Simulation summary

Crystal	Space group	Case	Method	Result
alpha-Al₂O₃	R3̄c	tantalum on the aluminum site, charge -1, spin 3/2, about C3 symmetry	r2SCAN on HSE06 geometries	net spin on all the Al atoms 0.14 electrons; net spin on all the O atoms 0.82 electrons; net spin on all the Ta atoms 2.04 electrons
2H-AlN	-	carbon on the nitrogen site paired with hafnium on the aluminum site, charge -1, spin 1/2, about Cs symmetry	r2SCAN on HSE06 geometries	net spin on all the Al atoms 0.40 electrons; net spin on all the C atoms 0.02 electrons; net spin on all the Hf atoms 0.27 electrons; net spin on all the N atoms 0.32 electrons